First-principles data

| formula | space group | system | theory | result |
|---|---|---|---|---|
| Ba<sub>4</sub>PbO<sub>5</sub> | I4 | (001) in-plane biaxial strain of +3% | GGA-PBEsol | strain energy E<sub>s</sub> 14.26 meV/atom; average in-plane stress (σ<sub>xx</sub> + σ<sub>yy</sub>)/2 (tensile > 0) 3.578 GPa |
| SiO2 | P6322 | +2.4% uniaxial strain along [0001] | non-SCC DFTB (tight binding) | strain energy E<sub>s</sub> 5.911 meV/atom; uniaxial tensile stress (negative in compression) 5.457 GPa |
| chalcopyrite copper gallium telluride | - | +3% strain along [110], no Poisson relaxation | MACE-MPA-0+D3(BJ) (machine-learned potential) | strain energy E<sub>s</sub> 6.817 meV/atom; uniaxial tensile stress (negative in compression) 2.614 GPa |
| ordered CaSe<sub>0.25</sub>Te<sub>0.75</sub> | Cmmm | -1.5% axial strain in the [010] direction | GGA-PBEsol | strain energy E<sub>s</sub> 2.103 meV/atom; uniaxial tensile stress (negative in compression) -1.559 GPa |
| Bi<sub>2</sub>OS<sub>2</sub> | P4/nmm | +3% biaxial strain in (001), no Poisson relaxation | rVV10 | strain energy E<sub>s</sub> 23.19 meV/atom; average in-plane stress (σ<sub>xx</sub> + σ<sub>yy</sub>)/2 (tensile > 0) 5.053 GPa |
| Ca<sub>3</sub>N<sub>2</sub> (calcium nitride) | P-3m1 | +2.4% biaxial strain in (10-10), no Poisson relaxation | GGA-PBEsol | strain energy E<sub>s</sub> 8.438 meV/atom; average in-plane stress (σ<sub>xx</sub> + σ<sub>yy</sub>)/2 (tensile > 0) 3.158 GPa |
| Bi2SiO5 | Cmc21 | +3.6% shear strain between [001] and [010] | r²SCAN | strain energy E<sub>s</sub> 2.756 meV/atom; τ<sub>shear</sub> 1.774 GPa |
| InGaBP<sub>3</sub> | P3m1 | (0001) in-plane biaxial strain of +0.5% | MACE-MPA-0 (machine-learned potential) | strain energy E<sub>s</sub> 0.363 meV/atom; average in-plane stress (σ<sub>xx</sub> + σ<sub>yy</sub>)/2 (tensile > 0) 0.609 GPa |